According to MACE-MPA-0 (machine-learned potential), YZrSbO6 (P-31m, #162) has a V/N of 14.0 Å^3/atom.
According to SevenNet-0 (machine-learned potential), BaLiZnAl (R3m, #160) has a frequency of the lowest Γ-point optical mode (negative values denote imaginary frequencies) of 67.19 cm^-1.
At the r2SCAN+SOC level, hexagonal SrNiO3 (under biaxial strain of +0.8% in the (11-20) plane) shows an E_strain of 1.177 meV per atom and a mean biaxial stress (tension positive) of 1.964 GPa.
At the SOGGA11-X level, Cd2Hg3ZnS6 (Cm, #8) shows a theoretical bandgap energy of 2.95 eV.
At the vdW-DF-C09 level, CaHgGe (P4/nmm) (remark: doubtful: it includes the strain energy of another functional's geometry) shows an E_form of -0.61 eV atom⁻¹.
At the PBEsol level, LaYRh2In4 (C2/m, #12) (pressurized to 4.5 GPa) shows a V/N of 20.8 Å^3/atom.
According to PBEsol, Ge2MgS2Te (P-3m1) has a harmonic mean of the directional hole effective masses of 0.662 m₀.
According to r²SCAN, MgB2Te4 (I4/m, #87) has a B0 of 27 GPa.